First-principles data

Formula, Space group, Functional, Result
SrCa2Zn2Ga2, R-3m, HSE06, theoretical VBM–CBM gap 0.00 eV
ZnRh5, No. 123, HSE06, ΔEf -0.12 eV per atom